Simulation summary

SiH3N(CH3)2 on the Si-terminated (110) surface of Mo3Si precovered with 8.9 Cl/nm², periodic surface cell of 1.35 square nanometres by rev-vdW-DF2 (remark: this method missed its lab check on clean surfaces) => chemisorption or physisorption energy (negative if bound) -0.43 eV
MeOH adsorbed on Ge(111), with one H on each top Ge atom, coverage 0.80 per nm², intact by ωB97M-V//r²SCAN+rVV10 (remark: not checked against measurements) => E_slab+ads − E_slab − E_ads,free -0.22 eV
titanium [P6_3/mmc, no. 194], freestanding (0001) thin film (t = 3.01 nm), number of atomic layers: 13, T: 300 K, transport axis: [11-20] by PBEsol on rescaled r²SCAN geometries (remark: not checked against measurements; functionals differ widely on its moments) => ballistic conductance normalised to width 28.7 G₀/nm, area-specific ballistic conductance G_bal/A 0.746 ×10¹⁵ S/m², specific ballistic conductance (G/A) divided by its bulk value 1.14, CRTA conductivity divided by the bulk value at identical τ 0.975, majority-spin ballistic conductance fraction G_maj/(G_maj + G_min) 50 %
Si(111), with one H on each top Si atom, then modified (added HF: 1.7 per nm²), recoil ejection of Si from the surface, kick along the outward normal to the Si atom and not to its ligands, which has 1 Si-Si, 2 Si-F and 1 Si-H bonds to the surface or its ligands and lies 0.65 Å below the highest atom, 1.15 nm² cell at 0 K by r²SCAN+rVV10 on r²SCAN geometries (remark: the same calculation in r2SCAN missed its lab check on differences between elements' cohesive energies) => vertical dissociation energy for removing a neutral silicon atom at fixed geometry 15.43 eV
bare wurtzite ZnO(10-10), ordered monolayer of the thiol C6HF5S (R-SH → RS* + H*, R = pentafluorophenyl, H* on a surface anion) by rev-vdW-DF2 (remark: not checked against measurements; a small difference, which magnifies errors) => incremental reaction energy per added molecule (2.39 → 2.98 nm⁻², negative if exothermic) -2.3 eV, incremental reaction energy per added molecule (2.98 → 3.98 nm⁻², negative if exothermic) -1.8 eV
Bi impurity at the bcc-Mo Σ13(510)[001] STGB, solute swapped for a Mo atom 1.3 Å from the plane of the boundary, one per 0.76 nm² of boundary area by r2SCAN (remark: this method missed its lab check) => solute binding energy relative to a substitutional site in bulk Mo, negative if bound -0.91 eV
gaseous Cu(dmae)2, name: bis(2-dimethylaminoethoxo)copper by binary-encounter-Bethe (BEB) theory on Hartree-Fock orbitals with an ωB97M-V threshold (remark: not checked against measurements; its ionization threshold is unsure) => total ionisation cross section σ_ion for 50 eV electrons 26.4 Å², total ionisation cross section σ_ion for 70 eV electrons 29.1 Å², total ionisation cross section σ_ion for 100 eV electrons 29.3 Å², total ionisation cross section σ_ion for 200 eV electrons 24.6 Å², total ionisation cross section σ_ion for 500 eV electrons 15.3 Å², total ionisation cross section σ_ion for 1000 eV electrons 9.47 Å²
α-aluminum(III) oxide [R-3c, no. 167], Zn dopant on an Al site complexed with a C dopant on an O site, charge state +1 by r2SCAN (remark: such values missed their lab check, which had only other elements) => ΔEB(Al 2p) w.r.t. perfect bulk (initial-state approx., 1 atom, 2.1 Å from defect center) 0.35 eV, ΔEB(Al 2p) w.r.t. perfect bulk (initial-state approx., 1 atom, 2.3 Å from defect center) -0.03 eV, ΔEB(Al 2p) w.r.t. perfect bulk (initial-state approx., 1 atom, 2.8 Å from defect center) 0.62 eV, ΔEB(Al 2p) w.r.t. perfect bulk (initial-state approx., 1 atom, 3.2 Å from defect center) 0.52 eV, ΔEB(Al 2p) w.r.t. perfect bulk (initial-state approx., 1 atom, 4.8 Å from defect center) 0.63 eV
organosilicate glass (SiCOH) with 25% of its bridges as Si-CH2-Si (Si32C16O48H32 model), reaction Si-C + CH3OH → Si-OCH3 + H-C of one molecule with one Si-C bond, attack at the Si of one SiO3C1 unit, 1.86 Å bond picked for low saddle-point energy, leaving C attached to 2 H and 2 Si at 108°, 111° and 114° to this bond by PBE0-D3(BJ) on r²SCAN+rVV10 geometries (remark: the same calculation in r2SCAN+rVV10 missed its lab check on reaction energies; the glass is a bond-switching model) => ΔE_rxn (vs. free molecule + empty glass, negative = favourable) -0.68 eV
borosilicate glass (BSG) with 4 B atoms per 15 Si atoms (Si30B8O72 cell), reaction B-O + H2 → B-H + H-O of one molecule with one B-O bond, scission of one 1.38 Å bond chosen for its low-energy product, with 3 O around the attacked boron and 2 B subtending 130° at the leaving oxygen by r²SCAN+rVV10 (remark: the glass is a bond-switching model) => ZPE correction to the energy of the unreacted molecule next to the bond (relative to the free gas and bare glass) 0.02 eV, change in zero-point energy from the isolated gas molecule and empty glass to the transition state 0.12 eV, zero-point contribution to the energy of reaction (referenced to the isolated molecule and pristine glass) 0.27 eV
α-quartz SiO2(10-10) with 7.6 vicinal silanols per nm², after replacing 2.3 OH per nm² by F, reaction OH(surface) + HF(g) → F(surface) + H2O(g), 1.31 nm² cell by HSE06//r²SCAN+rVV10 (remark: not checked against measurements) => mean ΔE_rxn from zero up to this coverage -0.21 eV, average reaction energy from 0.8 per nm² to this coverage -0.22 eV
reaction Ru(MeCp)2* → Ru(MeCp)* + (MeCp)* on Ru(0001) precovered with 7.5 CO per nm², periodic surface cell of 1.59 square nanometres by r²SCAN+rVV10//rev-vdW-DF2 (remark: the same calculation in rev-vdW-DF2 missed its lab check on clean surfaces' barriers) => activation energy (Ea) relative to the adsorbed reactant state 1.41 eV